transition-state theory on rev-vdW-DF2//r2SCAN+rVV10 predicts that the reaction Ru(C6H6)(chd) → Ru(C6H6)* + chd (Ru(C6H6)(chd) = (benzene)(1,3-cyclohexadiene)ruthenium) at a full inhibitor layer of (dimethylamino)trimethylsilane (bound by SiMe3(NMe2) + H* → SiC3H9* + C2H7N; 2.8 per nm²) on a-SiO2 (4.1 OH/nm²) (1.45 nm² supercell, gas pressure 10 Pa) (remark: not checked against measurements; a higher saddle may lie on the way; a spectator ligand has slipped on or left its metal; from a constrained structure, not a true saddle; one patch of a glass that a learned potential made; the constraint may raise the top; the slab has a lower form; the true top may be higher; with estimated vibrations) has a lg(r_net / s⁻¹) per site, competing pathways excluded, T = 150 °C of -50.7, a lg(r_net / s⁻¹) per site, competing pathways excluded, T = 250 °C of -41.3 and a lg(r_net / s⁻¹) per site, competing pathways excluded, T = 350 °C of -34.8. transition-state theory on optB88-vdW//r2SCAN+rVV10 gives the reaction Hf(NMe2)4 → C8H23HfN4* + H* (by C-H scission; Hf(NMe2)4 = tetrakis(dimethylamido)hafnium) at a full inhibitor layer of 1,2,4-triazole (bound by triazole → C2H3N3*; 3.8 per nm²) on bare Ru(0001) (1.57 nm² cell, gas at 10 Pa) (remark: not checked against measurements; assumes that the H is carried off; with estimated vibrations) a lg(r_net / s⁻¹) per site, competing pathways excluded, T = 150 °C of -0.6, a lg(r_net / s⁻¹) per site, competing pathways excluded, T = 250 °C of -1.8 and a lg(r_net / s⁻¹) per site, competing pathways excluded, T = 350 °C of -2.6. transition-state theory on ωB97M-V//r2SCAN+rVV10 gives the reaction O-H* + HfCl4 → O-HfCl3* + HCl on a-Ta2O5 (4.7 OH/nm²) (1.27 nm² supercell, gas pressure 10 Pa) (remark: r2SCAN+rVV10 missed its lab check on sticking probabilities; a lower path may exist; one patch of a glass that a learned potential made; other bonds change too; the slab has a lower form; with estimated vibrations) a lg(r_net / s⁻¹) per site, competing pathways excluded, T = 150 °C of 3.2, a lg(r_net / s⁻¹) per site, competing pathways excluded, T = 250 °C of 4.1, a lg(r_net / s⁻¹) per site, competing pathways excluded, T = 350 °C of 4.1 and a lg(r_net / s⁻¹) per site, competing pathways excluded, T = 450 °C of 4.0. transition-state theory on optB88-vdW//r2SCAN+rVV10 predicts that the reaction Mo(cht)(CO)3 → Mo(cht)(CO)2* + CO* (Mo(cht)(CO)3 = tricarbonyl(cycloheptatriene)molybdenum) on Cu(111) (clean surface) (0.88 nm² supercell, gas pressure 10 Pa) (remark: r2SCAN+rVV10 missed its lab check on sticking probabilities; a higher saddle may lie on the way; the adsorbed molecule has a nearly broken bond; the product can fall back, so it assumes a further step that takes 1 s) has a lg(r_net / s⁻¹) per site, competing pathways excluded, T = 150 °C of 2.1, a lg(r_net / s⁻¹) per site, competing pathways excluded, T = 250 °C of -1.0, a lg(r_net / s⁻¹) per site, competing pathways excluded, T = 350 °C of -3.1 and a lg(r_net / s⁻¹) per site, competing pathways excluded, T = 450 °C of -4.6.